KBaBiSnO6 (F-43m) | r²SCAN | volume 14.3 Å³/atom
Zr3Pb2C2 (P-3m1) | r²SCAN | bulk elastic modulus 91 GPa
Cs2Rb3Na2Ag8V5O20 (C2) | r2SCAN+rVV10 | magnetic moment per atom 0.00 Bohr magnetons per atom
Pb3ZrO8 (C2/c) | HSE06 | volume 13.2 Å³/atom